Calculated properties

Crystal; Case; Functional; Remark; Result
non-crystalline In–Ga–Zn oxide with [In]:[Ga]:[Zn] = 1:3:6; "O atom (bonded to 1 In, 1 Ga and 2 Zn; 2.79 Å from the defect) at interstitial H (charge -1; as H on metal; nearest metals Zn at 1.6 Å, Zn at 1.8 Å, Ga at 2.5 Å, Zn at 3.1 Å and In at 3.2 Å)"; r2SCAN meta-GGA; "such values missed their lab check; a learned potential made the glass; usually not the lowest form at this charge"; "¹⁷O C_Q 1.56 MHz; EFG tensor asymmetry 0.73"
Ru(acac)3* → Ru(acac)2* + acac* on H-precovered Ru(10-15) (8.9 H/nm²); 1.69 nm² cell, acac: acetylacetonate; rev-vdW-DF2; -; "d_TS(Ru-O), breaking bond 2.81 Å; abs(ν_imag) at the TS, rigid slab 83 cm-1; total net Bader charge of the adsorbed species in the TS geometry -1.47 e; E_ZPE(TS) − E_ZPE(IS) -0.04 eV"
otherwise clean Si(001)-2×1, with its top layer of Ge; band of the symmetric Ge-Si stretch of SiH2 bonded to two Ge (one mode per cell) at the reacting site before the step SiH2* → SiH* + H* (bridging neighbouring atoms of two dimers in one row (Ge and Ge)), 2.4 nm² cell; rev-vdW-DF2; -; mean bond length ⟨r⟩ of the stretching bonds 2.468 Å
gaseous SiH3(vinyl); name: vinylsilane; binary-encounter-Bethe (BEB) theory on G0W0 levels//ωB97X-D3(BJ); not checked against measurements; "electron collisional ionisation rate coefficient in a Maxwellian plasma with kT_e = 2 eV 2e-16 m³/s; electron collisional ionisation rate coefficient in a Maxwellian plasma with kT_e = 3 eV 1.8e-15 m³/s; electron collisional ionisation rate coefficient in a Maxwellian plasma with kT_e = 5 eV 1.3e-14 m³/s; electron collisional ionisation rate coefficient in a Maxwellian plasma with kT_e = 10 eV 7e-14 m³/s"
AlCl₃ adsorbate on the Al/Ru-terminated RuAl(110) facet; -; rev-vdW-DF2; this method missed its lab check on binding energies; "free energy of adsorption with harmonic vibrational contributions at 200 °C and 10 Pa -1.05 eV; free energy of adsorption with harmonic vibrational contributions at 300 °C and 10 Pa -0.80 eV; free energy of adsorption with harmonic vibrational contributions at 400 °C and 10 Pa -0.56 eV"
pristine tantalum (110) substrate; "Hf atom (in Cl3Hf; bonded to 3 Cl, and to 3 Ta of the surface) of the adsorbed product of the step HfCl4 → HfCl3* + Cl*, coverage 0.81 per nm²"; PBEsol ΔSCF on r2SCAN+rVV10 geometries; "not checked against measurements; the product may have lower forms; less sure for a transition metal in a compound"; XPS chemical shift of Hf 4f7/2 vs. Hf bonded to 4 Cl in HfCl₄(g) (adsorbate-free surface work function added) -4.03 eV
cubic GaAs; (Si_As + Si_As) complex, charge -1, spin 1/2, about C2v symmetry, nucleus: Si with 4 Ga at 2.38 to 2.44 Å, part of the defect and with the most spin, mean of 2 alike; HSE06 hybrid DFT; "probably depends on the cell's size; the isotropic part lacks core polarization"; "²⁹Si isotropic hyperfine coupling constant -8.71 MHz; A_dip(²⁹Si) (A∥ = A_iso + 2A_dip) -20.7 MHz"
initially bare 4H-SiC(11-20) after adsorption of 0.9 O per nm²; removal of one surface atom as Si(g), 1.07 nm² cell; r2SCAN+rVV10; "not checked against measurements; a rebuilt layer, which a real surface needn't reach; an upper bound; this coverage is unstable against its neighbours, or a lower structure was missed"; energy required for removal at the least strongly held site found, any ligands being taken from the surface 7.66 eV
amorphous In-Ga-Zn oxide (In:Ga:Zn = 5:1:6); 30 In atoms, defect-free, quenched sample 6; r2SCAN meta-GGA; "such values missed their lab check, which had only other elements; a learned potential made the glass"; "mean absolute C_Q(¹¹⁵In) (all sites) 192 MHz; average absolute nuclear quadrupole coupling constant (C_Q) of ¹¹⁵In for the 17 sites with 5-fold oxygen coordination 210 MHz; average absolute nuclear quadrupole coupling constant (C_Q) of ¹¹⁵In for the 13 sites with 6-fold oxygen coordination 168 MHz"
amorphous Ga-Zn oxide (Ga:Zn = 1:1); Ga atom (bonded to 4 O at 1.83 to 1.88 Å) (the higher in coupling of 2 such), defect-free, quenched sample 3; HSE06 on r2SCAN geometries; "such values missed their lab check; a learned potential made the glass"; ⁷¹Ga C_Q 12.6 MHz
non-crystalline In–Ga–Zn oxide with [In]:[Ga]:[Zn] = 1:2:1; "Ga atom (neighbours O at 1.85, 1.92 and 1.92 Å; H at 1.53 Å; nearest metal Ga at 2.94 Å; 1.53 Å from the defect) at interstitial H (charge -1; as H on metal; nearest metals Ga at 1.5 Å, Zn at 2.3 Å, Ga at 3.1 Å, Ga at 3.2 Å and Ga at 3.2 Å)"; r2SCAN meta-GGA; "not checked against measurements; a learned potential made the glass; usually not the lowest form at this charge; without the cell's charged background, about 0.2 eV higher per unit of positive charge; with the core hole its sign may differ"; "Ga 1s binding energy shift without final-state effects, relative to the Ga average in the defect-free film 0.42 eV; Ga 1s binding energy shift in the initial-state approximation, relative to the same atom without the defect 0.36 eV"
NH₃-assisted oxidation by H₂O₂ in water of the Si-Ge bond in a SiH(GeH₃)₂-GeH₃ cluster representing SiGe; 3 further explicit waters, etchant at 1 mol/L, its parts already together, multistep oxidation; ωB97M-V/C-PCM//B3LYP-D4; "this method missed its lab check; the change with temperature is unreliable; ωB97M-V's barriers for Ge and SiGe are far above those from measured etch rates"; decadic logarithm of the Eyring–Polanyi rate per bond in s⁻¹ at 80 °C with the pre-formed etchant complex at 1 mol dm⁻³ -0.8
(110) surface of germanium with every outermost atom terminated by a single hydrogen atom; "etch step (*Ge)(*GeH)GeBr2 → the surface without it + GeBr2(g) (GeBr2 leaving; once the site has reacted with 1 HBr), 1.36 nm² cell"; transition-state theory on r2SCAN+rVV10; this method missed its lab check on barriers; "lg(k/s⁻¹) for surmounting the energy barrier at 25 °C -1.9; lg(k/s⁻¹) for surmounting the energy barrier at 250 °C 5.0; lg(k/s⁻¹) for surmounting the energy barrier at 600 °C 8.7"
B-substituted R3m InGaZnO₄ (Zn-site fraction 6.25%, dopant density 7.7×10²⁰ cm⁻³); crystal with Ga and Zn in separate layers, periodic array of neutral dopants, at the undoped r2SCAN lattice, site symmetry m, no spin-orbit coupling; TASK on r2SCAN geometries; "not checked against measurements; another form is close in energy, and other methods may prefer it"; Ω_cell × rms electron–dopant matrix element M_kk′ for k and k′ 0.60 Å⁻¹ apart at 1.09 eV from the band edge 15 eV Å³
α-cristobalite SiO₂(101) slab with single (Q3) silanols at a coverage of 4.9 nm⁻²; "Cl atom (in ClSb; bonded to Sb; accepting an H bond from O) of the adsorbed product of the step O-SbCl2* + H → O-SbCl* + HCl (earlier: SbCl3 binds at O-H and loses Cl as HCl), coverage 0.61 per nm²"; r2SCAN ΔSCF on r2SCAN+rVV10 geometries; "its lab check passed, but had no case like this; the product may have lower forms; less sure, as electrons probably drifted into a level that the hole pulls down"; E_B(Cl 2p3/2) (adsorbate-free surface E_vac = 0, calibrated to one experimental line) 204.89 eV
free-standing TiO₂ in the rutile structure (P42/mnm, (110) slab, thickness = 6 cation layers); 2×1 cell, bare, doped with 1 Al for Ti and 1 F for O per 38 Å² cell, dopants in the outermost cation layer; r2SCAN+rVV10; not checked against measurements; "average effective coordination number of Al 4.9; mean Al–ligand bond length 1.886 Å; ⟨q_Bader⟩ of Al 2.51 e; mean F–cation coordination number 2; mean F–ligand bond length 1.970 Å; ⟨q_Bader⟩ of F -0.71 e"